DFT results

a-In-Zn-O (cation ratio In:Zn = 1:2), O atom (bonded to 2 In and 2 Zn; 3.03 Å from the defect) at an O vacancy (charge +2; the missing O was bonded to 2 In and 2 Zn; nearest metals In at 2.4 Å, Zn at 2.5 Å, Zn at 2.7 Å, In at 2.8 Å and Zn at 2.9 Å) | r2SCAN meta-GGA (remark: not checked against measurements; a learned potential made the glass; includes a lasting rearrangement of the glass; without the cell's charged background, about 0.2 eV higher per unit of positive charge; with the core hole its sign may differ) | initial-state O 1s core-level shift (CLS) from the mean O binding energy in the defect-free film: -0.12 eV | defect-induced initial-state shift in the O 1s binding energy of the same atom: -0.08 eV
a-In-Ga-O (cation ratio In:Ga = 3:1), O atom (bonded to 2 In and 1 Ga; 2.87 Å from the defect) at interstitial H (charge -1; as H on metal; nearest metals In at 1.8 Å, In at 1.9 Å, Ga at 2.8 Å, In at 3.1 Å and In at 3.4 Å) | r2SCAN meta-GGA (remark: not checked against measurements; a learned potential made the glass; usually not the lowest form at this charge; without the cell's charged background, about 0.2 eV higher per unit of positive charge; with the core hole its sign may differ) | initial-state O 1s core-level shift (CLS) from the mean O binding energy in the defect-free film: 0.23 eV | defect-induced initial-state shift in the O 1s binding energy of the same atom: -0.20 eV
amorphous In-Ga-Zn-O (In:Ga:Zn = 4:1:1), O atom (bonded to 2 In and 1 Zn; 3.07 Å from the defect) at an O vacancy with one H 3.7 Å away (charge -1; as H on metal; the missing O was bonded to 4 In; the metals nearest to the vacant site are Ga at 1.7 Å, In at 1.7 Å, In at 1.8 Å, In at 3.2 Å and Zn at 3.6 Å) | r2SCAN meta-GGA (remark: not checked against measurements; a learned potential made the glass; it may ionize in a larger cell; metals trap two of the electrons, and in HSE06 such forms are almost never as stable as charge +1; without the cell's charged background, about 0.2 eV higher per unit of positive charge; with the core hole its sign may differ) | initial-state O 1s core-level shift (CLS) from the mean O binding energy in the defect-free film: -0.51 eV | defect-induced initial-state shift in the O 1s binding energy of the same atom: -0.15 eV
amorphous In-Ga-Zn-O (In:Ga:Zn = 3:1:2), O atom (bonded to 2 In and 2 Zn; 3.37 Å from the defect) at an O vacancy (charge 0; the missing O was bonded to 3 In; nearest metals In at 1.9 Å, In at 1.9 Å, In at 2.3 Å, Zn at 3.5 Å and Zn at 3.5 Å) | r2SCAN meta-GGA (remark: not checked against measurements; a learned potential made the glass; with the core hole its sign may differ) | initial-state O 1s core-level shift (CLS) from the mean O binding energy in the defect-free film: 0.28 eV | defect-induced initial-state shift in the O 1s binding energy of the same atom: -0.07 eV
a-In-Ga-O (cation ratio In:Ga = 1:2), O atom (bonded to 1 In and 2 Ga; 3.00 Å from the defect) at an O vacancy (charge 0; the missing O was bonded to 2 In and 1 Ga; nearest metals In at 1.8 Å, Ga at 1.8 Å, In at 2.5 Å, Ga at 3.6 Å and Ga at 3.6 Å) | r2SCAN meta-GGA (remark: not checked against measurements; a learned potential made the glass; with the core hole its sign may differ) | initial-state O 1s core-level shift (CLS) from the mean O binding energy in the defect-free film: -0.05 eV | defect-induced initial-state shift in the O 1s binding energy of the same atom: 0.26 eV
amorphous In-Ga-Zn-O (In:Ga:Zn = 1:2:1), O atom (bonded to 2 Ga and 1 Zn; 3.87 Å from the defect) at an O vacancy with one H 3.5 Å away (charge -1; as H on metal; the missing O was bonded to 1 In and 2 Ga; the metals nearest to the vacant site are In at 1.5 Å, Ga at 1.7 Å, In at 2.6 Å, Ga at 2.9 Å and Ga at 3.2 Å) | r2SCAN meta-GGA (remark: not checked against measurements; a learned potential made the glass; metals trap two of the electrons, and in HSE06 such forms are almost never as stable as charge +1; without the cell's charged background, about 0.2 eV higher per unit of positive charge; with the core hole its sign may differ) | initial-state O 1s core-level shift (CLS) from the mean O binding energy in the defect-free film: -0.18 eV | defect-induced initial-state shift in the O 1s binding energy of the same atom: -0.11 eV
amorphous Ga-Zn oxide (Ga:Zn = 5:1), O atom (bonded to 2 Ga and 1 Zn; 2.58 Å from the defect) at an O vacancy holding two H (charge +2; as one H on metal and a hydroxyl; the missing O was bonded to 3 Ga; nearest metals Ga at 1.8 Å, Ga at 2.0 Å, Ga at 2.2 Å, Ga at 3.1 Å and Zn at 3.6 Å) | r2SCAN meta-GGA (remark: not checked against measurements; a learned potential made the glass; without the cell's charged background, about 0.2 eV higher per unit of positive charge; with the core hole its sign may differ) | initial-state O 1s core-level shift (CLS) from the mean O binding energy in the defect-free film: 0.24 eV | defect-induced initial-state shift in the O 1s binding energy of the same atom: 0.34 eV
amorphous In-Ga-Zn-O (In:Ga:Zn = 2:3:1), O atom (bonded to 1 Ga and 2 Zn; 2.91 Å from the defect) at interstitial H (charge -1; as H on metal; nearest metals In at 1.7 Å, Zn at 2.7 Å, Zn at 2.9 Å, Ga at 3.3 Å and Ga at 3.8 Å) | r2SCAN meta-GGA (remark: not checked against measurements; a learned potential made the glass; usually not the lowest form at this charge; includes a lasting rearrangement of the glass; without the cell's charged background, about 0.2 eV higher per unit of positive charge; with the core hole its sign may differ) | initial-state O 1s core-level shift (CLS) from the mean O binding energy in the defect-free film: -0.84 eV | defect-induced initial-state shift in the O 1s binding energy of the same atom: -0.36 eV
a-Ga-Zn-O (cation ratio Ga:Zn = 2:1), O atom (bonded to 2 Ga and 1 Zn; 2.88 Å from the defect) at an O vacancy (charge 0; the missing O was bonded to 2 Ga and 1 Zn; nearest metals Ga at 1.5 Å, Ga at 1.6 Å, Zn at 1.6 Å, Zn at 3.7 Å and Ga at 3.8 Å) | r2SCAN meta-GGA (remark: not checked against measurements; a learned potential made the glass; with the core hole its sign may differ) | initial-state O 1s core-level shift (CLS) from the mean O binding energy in the defect-free film: 0.38 eV | defect-induced initial-state shift in the O 1s binding energy of the same atom: 0.04 eV
a-In-Ga-O (cation ratio In:Ga = 1:5), O atom (bonded to 3 Ga; 2.55 Å from the defect) at interstitial H (charge +1; as a hydroxyl; nearest metals Ga at 2.4 Å, Ga at 2.5 Å, Ga at 2.6 Å, Ga at 3.0 Å and Ga at 3.4 Å) | r2SCAN meta-GGA (remark: not checked against measurements; a learned potential made the glass; without the cell's charged background, about 0.2 eV higher per unit of positive charge; with the core hole its sign may differ) | initial-state O 1s core-level shift (CLS) from the mean O binding energy in the defect-free film: -0.68 eV | defect-induced initial-state shift in the O 1s binding energy of the same atom: 0.04 eV
a-In-Zn-O (cation ratio In:Zn = 2:1), O atom (bonded to 4 In; to 3 In and 1 Zn without the defect; 3.12 Å from the defect) at interstitial H (charge -1; as H on metal; nearest metals Zn at 1.7 Å, In at 1.9 Å, In at 2.7 Å, In at 3.1 Å and In at 3.2 Å) | r2SCAN meta-GGA (remark: not checked against measurements; a learned potential made the glass; usually not the lowest form at this charge; without the cell's charged background, about 0.2 eV higher per unit of positive charge; with the core hole its sign may differ) | initial-state O 1s core-level shift (CLS) from the mean O binding energy in the defect-free film: -0.16 eV | defect-induced initial-state shift in the O 1s binding energy of the same atom: -0.16 eV
a-In-Ga-O (cation ratio In:Ga = 2:1), O atom (bonded to 3 In and 1 Ga; 2.97 Å from the defect) at an O vacancy (charge +2; the missing O was bonded to 2 In and 1 Ga; nearest metals In at 2.2 Å, In at 2.2 Å, Ga at 2.9 Å, In at 3.1 Å and Ga at 3.2 Å) | r2SCAN meta-GGA (remark: not checked against measurements; a learned potential made the glass; without the cell's charged background, about 0.2 eV higher per unit of positive charge; with the core hole its sign may differ) | initial-state O 1s core-level shift (CLS) from the mean O binding energy in the defect-free film: 0.48 eV | defect-induced initial-state shift in the O 1s binding energy of the same atom: 0.35 eV
a-In-Zn-O (cation ratio In:Zn = 1:3), O atom (bonded to 1 In and 3 Zn; 2.79 Å from the defect) at an O vacancy with one H 2.4 Å away (charge -1; as H on metal; the missing O was bonded to 1 In and 3 Zn; the metals nearest to the vacant site are In at 1.7 Å, Zn at 1.8 Å, Zn at 2.0 Å, Zn at 2.3 Å and In at 3.3 Å) | r2SCAN meta-GGA (remark: not checked against measurements; a learned potential made the glass; it may ionize in a larger cell; metals trap two of the electrons, and in HSE06 such forms are almost never as stable as charge +1; without the cell's charged background, about 0.2 eV higher per unit of positive charge; with the core hole its sign may differ) | initial-state O 1s core-level shift (CLS) from the mean O binding energy in the defect-free film: -0.16 eV | defect-induced initial-state shift in the O 1s binding energy of the same atom: -0.09 eV
amorphous In-Ga-Zn oxide (In:Ga:Zn = 1:1:4), O atom (bonded to 4 Zn; 3.63 Å from the defect) at an O vacancy (charge +2; the missing O was bonded to 1 Ga and 3 Zn; nearest metals Ga at 1.8 Å, Zn at 2.0 Å, Zn at 2.3 Å, Zn at 2.5 Å and Ga at 2.9 Å) | r2SCAN meta-GGA (remark: not checked against measurements; a learned potential made the glass; without the cell's charged background, about 0.2 eV higher per unit of positive charge; with the core hole its sign may differ) | initial-state O 1s core-level shift (CLS) from the mean O binding energy in the defect-free film: 0.18 eV | defect-induced initial-state shift in the O 1s binding energy of the same atom: 0.45 eV
a-In-Zn-O (cation ratio In:Zn = 5:1), O atom (bonded to 3 In and 1 Zn; 2.68 Å from the defect) at interstitial H (charge +1; as a hydroxyl; nearest metals Zn at 2.5 Å, In at 2.6 Å, In at 2.7 Å, In at 2.9 Å and In at 3.1 Å) | r2SCAN meta-GGA (remark: not checked against measurements; a learned potential made the glass; without the cell's charged background, about 0.2 eV higher per unit of positive charge; with the core hole its sign may differ) | initial-state O 1s core-level shift (CLS) from the mean O binding energy in the defect-free film: 0.12 eV | defect-induced initial-state shift in the O 1s binding energy of the same atom: 0.00 eV
amorphous In-Ga-Zn-O (In:Ga:Zn = 3:1:1), O atom (bonded to 2 In and 1 Zn; 3.11 Å from the defect) at an O vacancy holding one H (charge -1; as H on metal; the missing O was bonded to 2 In and 1 Ga; nearest metals In at 2.0 Å, Ga at 2.2 Å, In at 2.3 Å, In at 3.4 Å and Ga at 3.6 Å) | r2SCAN meta-GGA (remark: not checked against measurements; a learned potential made the glass; metals trap two of the electrons, and in HSE06 such forms are almost never as stable as charge +1; without the cell's charged background, about 0.2 eV higher per unit of positive charge; with the core hole its sign may differ) | initial-state O 1s core-level shift (CLS) from the mean O binding energy in the defect-free film: -0.57 eV | defect-induced initial-state shift in the O 1s binding energy of the same atom: -0.23 eV
amorphous In-Ga-Zn-O (In:Ga:Zn = 5:1:6), O atom (bonded to 3 In and 1 Zn; 2.90 Å from the defect) at an O vacancy holding one H (charge -1; as H on metal; the missing O was bonded to 3 In and 1 Ga; nearest metals In at 2.2 Å, In at 2.6 Å, Ga at 2.7 Å, In at 2.8 Å and In at 3.3 Å) | r2SCAN meta-GGA (remark: not checked against measurements; a learned potential made the glass; it may ionize in a larger cell; metals trap two of the electrons, and in HSE06 such forms are almost never as stable as charge +1; without the cell's charged background, about 0.2 eV higher per unit of positive charge; with the core hole its sign may differ) | initial-state O 1s core-level shift (CLS) from the mean O binding energy in the defect-free film: -0.28 eV | defect-induced initial-state shift in the O 1s binding energy of the same atom: -0.32 eV
amorphous In-Ga-Zn-O (In:Ga:Zn = 4:2:3), O atom (bonded to 1 In, 1 Ga and 2 Zn; 3.04 Å from the defect) at an O vacancy with one H 2.8 Å away (charge -1; as H on metal; the missing O was bonded to 3 In; the metals nearest to the vacant site are In at 1.9 Å, In at 2.0 Å, In at 2.5 Å, In at 3.1 Å and In at 3.2 Å) | r2SCAN meta-GGA (remark: not checked against measurements; a learned potential made the glass; metals trap two of the electrons, and in HSE06 such forms are almost never as stable as charge +1; without the cell's charged background, about 0.2 eV higher per unit of positive charge; with the core hole its sign may differ) | initial-state O 1s core-level shift (CLS) from the mean O binding energy in the defect-free film: -0.02 eV | defect-induced initial-state shift in the O 1s binding energy of the same atom: 0.13 eV
amorphous In-Ga-Zn-O (In:Ga:Zn = 1:4:1), O atom (bonded to 1 In, 1 Ga and 1 Zn; 2.90 Å from the defect) at interstitial H (charge -1; as H on metal; nearest metals Ga at 1.7 Å, Zn at 1.9 Å, Ga at 2.5 Å, Ga at 2.6 Å and Ga at 3.2 Å) | r2SCAN meta-GGA (remark: not checked against measurements; a learned potential made the glass; usually not the lowest form at this charge; without the cell's charged background, about 0.2 eV higher per unit of positive charge; with the core hole its sign may differ) | initial-state O 1s core-level shift (CLS) from the mean O binding energy in the defect-free film: -0.67 eV | defect-induced initial-state shift in the O 1s binding energy of the same atom: -0.18 eV
underdense amorphous InGaZnO$_{4}$ of density 4.75 g/cm³, O atom (bonded to 3 Ga; 2.75 Å from the defect) at an O vacancy (charge 0; the missing O was bonded to 2 In and 1 Ga; nearest metals In at 1.5 Å, Ga at 1.7 Å, Zn at 2.5 Å, In at 2.7 Å and Ga at 3.0 Å) | r2SCAN meta-GGA (remark: not checked against measurements; a learned potential made the glass; includes a lasting rearrangement of the glass; with the core hole its sign may differ) | initial-state O 1s core-level shift (CLS) from the mean O binding energy in the defect-free film: 0.68 eV | defect-induced initial-state shift in the O 1s binding energy of the same atom: -0.07 eV
amorphous In-Ga-Zn-O (In:Ga:Zn = 3:2:1), O atom (bonded to 2 In, 1 Ga and 1 Zn; 3.42 Å from the defect) at an O vacancy (charge 0; the missing O was bonded to 2 In, 1 Ga and 1 Zn; nearest metals In at 1.7 Å, Ga at 1.8 Å, Zn at 2.2 Å, In at 2.4 Å and In at 3.4 Å) | r2SCAN meta-GGA (remark: not checked against measurements; a learned potential made the glass; with the core hole its sign may differ) | initial-state O 1s core-level shift (CLS) from the mean O binding energy in the defect-free film: -0.15 eV | defect-induced initial-state shift in the O 1s binding energy of the same atom: 0.09 eV
amorphous In2O3, O atom (bonded to 3 In; 3.17 Å from the defect) at interstitial H (charge -1; as a hydroxyl; nearest metals In at 2.6 Å, In at 2.7 Å, In at 2.7 Å, In at 2.9 Å and In at 2.9 Å) | r2SCAN meta-GGA (remark: not checked against measurements; a learned potential made the glass; metals trap two of the electrons, and in HSE06 such forms are almost never as stable as charge +1; includes a lasting rearrangement of the glass; without the cell's charged background, about 0.2 eV higher per unit of positive charge; with the core hole its sign may differ) | initial-state O 1s core-level shift (CLS) from the mean O binding energy in the defect-free film: -0.47 eV | defect-induced initial-state shift in the O 1s binding energy of the same atom: -0.20 eV
amorphous Ga-Zn oxide (Ga:Zn = 1:1), O atom (bonded to 3 Ga; 2.71 Å from the defect) at interstitial H (charge -1; as H on metal; nearest metals Zn at 1.7 Å, Zn at 1.7 Å, Ga at 3.1 Å, Ga at 3.2 Å and Ga at 3.4 Å) | r2SCAN meta-GGA (remark: not checked against measurements; a learned potential made the glass; usually not the lowest form at this charge; without the cell's charged background, about 0.2 eV higher per unit of positive charge; with the core hole its sign may differ) | initial-state O 1s core-level shift (CLS) from the mean O binding energy in the defect-free film: -0.45 eV | defect-induced initial-state shift in the O 1s binding energy of the same atom: -0.22 eV
a-Ga-Zn-O (cation ratio Ga:Zn = 1:5), O atom (bonded to 1 Ga and 3 Zn; 2.49 Å from the defect) (the higher in shift of 2 such) at an O vacancy holding one H (charge +1; as H on metal; the missing O was bonded to 5 Zn; nearest metals Zn at 1.9 Å, Zn at 2.3 Å, Zn at 2.3 Å, Zn at 2.4 Å and Zn at 2.7 Å) | r2SCAN meta-GGA (remark: not checked against measurements; a learned potential made the glass; without the cell's charged background, about 0.2 eV higher per unit of positive charge; with the core hole its sign may differ) | initial-state O 1s core-level shift (CLS) from the mean O binding energy in the defect-free film: 0.51 eV | defect-induced initial-state shift in the O 1s binding energy of the same atom: 0.34 eV
amorphous In-Ga-Zn oxide (In:Ga:Zn = 1:3:2), O atom (bonded to 2 Ga and 1 Zn; 2.85 Å from the defect) at interstitial H (charge -1; as H on metal; nearest metals Ga at 1.6 Å, Zn at 2.3 Å, Zn at 2.4 Å, Ga at 2.7 Å and Zn at 3.1 Å) | r2SCAN meta-GGA (remark: not checked against measurements; a learned potential made the glass; usually not the lowest form at this charge; without the cell's charged background, about 0.2 eV higher per unit of positive charge; with the core hole its sign may differ) | initial-state O 1s core-level shift (CLS) from the mean O binding energy in the defect-free film: -0.31 eV | defect-induced initial-state shift in the O 1s binding energy of the same atom: -0.33 eV
amorphous In-Ga-Zn-O (In:Ga:Zn = 1:3:6), O atom (bonded to 1 In, 2 Ga and 1 Zn; 3.32 Å from the defect) at an O vacancy (charge 0; the missing O was bonded to 2 Ga and 2 Zn; nearest metals Ga at 1.5 Å, Zn at 1.6 Å, Zn at 2.3 Å, Ga at 2.7 Å and Ga at 3.5 Å) | r2SCAN meta-GGA (remark: not checked against measurements; a learned potential made the glass; with the core hole its sign may differ) | initial-state O 1s core-level shift (CLS) from the mean O binding energy in the defect-free film: 0.85 eV | defect-induced initial-state shift in the O 1s binding energy of the same atom: -0.05 eV
amorphous In-Ga-Zn oxide (In:Ga:Zn = 2:1:2), O atom (bonded to 2 In and 1 Ga; 3.19 Å from the defect) at an O vacancy holding one H (charge +1; as H on metal; the missing O was bonded to 1 In, 1 Ga and 1 Zn; nearest metals Ga at 1.9 Å, Zn at 2.2 Å, Zn at 2.7 Å, In at 3.0 Å and Ga at 3.7 Å) | r2SCAN meta-GGA (remark: not checked against measurements; a learned potential made the glass; without the cell's charged background, about 0.2 eV higher per unit of positive charge; with the core hole its sign may differ) | initial-state O 1s core-level shift (CLS) from the mean O binding energy in the defect-free film: 0.42 eV | defect-induced initial-state shift in the O 1s binding energy of the same atom: 0.01 eV
a-In-Ga-O (cation ratio In:Ga = 1:1), O atom (bonded to 1 In and 2 Ga; 3.31 Å from the defect) at an O vacancy (charge +2; the missing O was bonded to 2 In and 1 Ga; nearest metals In at 2.3 Å, In at 2.4 Å, Ga at 3.3 Å, In at 3.4 Å and In at 3.6 Å) | r2SCAN meta-GGA (remark: not checked against measurements; a learned potential made the glass; without the cell's charged background, about 0.2 eV higher per unit of positive charge; with the core hole its sign may differ) | initial-state O 1s core-level shift (CLS) from the mean O binding energy in the defect-free film: 0.18 eV | defect-induced initial-state shift in the O 1s binding energy of the same atom: 0.23 eV
a-In-Zn-O (cation ratio In:Zn = 1:1), O atom (bonded to 2 In and 2 Zn; 2.74 Å from the defect) at an O vacancy holding one H (charge +1; as H on metal; the missing O was bonded to 1 In and 3 Zn; nearest metals In at 1.8 Å, Zn at 2.1 Å, Zn at 2.3 Å, Zn at 3.1 Å and Zn at 3.3 Å) | r2SCAN meta-GGA (remark: not checked against measurements; a learned potential made the glass; includes a lasting rearrangement of the glass; without the cell's charged background, about 0.2 eV higher per unit of positive charge; with the core hole its sign may differ) | initial-state O 1s core-level shift (CLS) from the mean O binding energy in the defect-free film: -0.08 eV | defect-induced initial-state shift in the O 1s binding energy of the same atom: 0.18 eV
amorphous In-Ga-Zn oxide (In:Ga:Zn = 2:1:1), O atom (bonded to 1 In, 1 Ga and 1 Zn; to 1 In, 1 Ga and 2 Zn without the defect; 2.92 Å from the defect) at an O vacancy (charge +2; the missing O was bonded to 1 In, 2 Ga and 1 Zn; nearest metals Ga at 2.1 Å, Ga at 2.3 Å, In at 2.7 Å, Ga at 3.0 Å and Zn at 3.0 Å) | r2SCAN meta-GGA (remark: not checked against measurements; a learned potential made the glass; includes a lasting rearrangement of the glass; without the cell's charged background, about 0.2 eV higher per unit of positive charge; with the core hole its sign may differ) | initial-state O 1s core-level shift (CLS) from the mean O binding energy in the defect-free film: 0.35 eV | defect-induced initial-state shift in the O 1s binding energy of the same atom: 0.05 eV
a-In-Zn-O (cation ratio In:Zn = 1:5), O atom (bonded to 1 In and 3 Zn; 3.21 Å from the defect) at an O vacancy (charge 0; the missing O was bonded to 4 Zn; nearest metals Zn at 1.6 Å, Zn at 1.7 Å, Zn at 1.8 Å, Zn at 2.5 Å and In at 3.0 Å) | r2SCAN meta-GGA (remark: not checked against measurements; a learned potential made the glass; it may ionize in a larger cell; with the core hole its sign may differ) | initial-state O 1s core-level shift (CLS) from the mean O binding energy in the defect-free film: 0.24 eV | defect-induced initial-state shift in the O 1s binding energy of the same atom: 0.00 eV
amorphous In-Ga-Zn-O (In:Ga:Zn = 2:1:3), O atom (neighbours Zn at 1.94 Å (which has 4 O), In at 2.04 Å (4 O), In at 2.10 Å (5 O); 3.88 Å from the defect) at interstitial H (charge -1; as H on metal; nearest metals Zn at 1.7 Å, In at 1.8 Å, Zn at 2.7 Å, Zn at 2.8 Å and Zn at 3.0 Å) | r2SCAN meta-GGA (remark: not checked against measurements; a learned potential made the glass; usually not the lowest form at this charge; includes a lasting rearrangement of the glass; without the cell's charged background, about 0.2 eV higher per unit of positive charge; with the core hole its sign may differ) | initial-state O 1s core-level shift (CLS) from the mean O binding energy in the defect-free film: -0.33 eV | defect-induced initial-state shift in the O 1s binding energy of the same atom: -0.37 eV